* MnP-type nickel monosilicide in No. 62, (001) surface, 8.5 Å slab: DFT-PBE surface energy 1.90 J/m²
* CoNiSi2 in No. 31, (010) surface, 10.4 Å slab: DFT (LDA) surface energy 3.23 J/m²
* In2SbBi in No. 11, (010) surface, 4.8 Å slab: SevenNet-l3i5 (machine-learned potential) surface energy 0.29 J/m²
* Ti2CN in No. 166, (10-10) surface, 5.2 Å slab: DFT-PBE surface energy 3.49 J/m²
* BeTiB in No. 187, (11-20) surface, 6.6 Å slab: DFT-PBE surface energy 3.29 J/m²
* MgZnTe2 in No. 156, (11-20) surface, 4.4 Å slab: PET-MAD-S 1.6 (machine-learned potential) surface energy 0.28 J/m²
* cadmium monoxide in No. 136, (100) surface, 12.2 Å slab: SevenNet-l3i5 (machine-learned potential) surface energy 0.48 J/m²; vs experiment: CdO (Fm-3m): mean surface energy 0.5 J/m² (rough surface enthalpy from heat of dissolution of powder, heat of solution calorimetry)
* CdZnS2 in No. 156, (11-20) surface, 7.9 Å slab: DFT-PBEsol surface energy 0.36 J/m²